DFT results

BH2 on F-precovered Ir(211) (14.6 F/nm²), 1.09 nm² of surface per periodic cell; optB88-vdW//rev-vdW-DF2 (remark: the same calculation in rev-vdW-DF2 missed its lab check on clean surfaces; the layer rearranges into a higher form than its reference, and a lower one may exist; the layer has a lower arrangement that the search missed); reaction energy of formation from gaseous BH3 and gaseous H2 -1.60 eV
N adatom on Ru(0001) already carrying 2.9 PF3 species/nm², 1.02 nm² of surface per periodic cell; r²SCAN+rVV10//rev-vdW-DF2 (remark: the same calculation in rev-vdW-DF2 missed its lab check on clean surfaces); reaction energy of formation from gaseous NH3 and gaseous H2 -0.32 eV; change in E_ads with respect to the pristine surface (positive = less strongly bound) 0.05 eV
BHF adsorbed on the Rh (100) facet; optB88-vdW//rev-vdW-DF2 (remark: the same calculation in rev-vdW-DF2 missed its lab check; some starts fell apart, so it may be short-lived); formation energy referenced to gas-phase BH3, HF and H2 -2.40 eV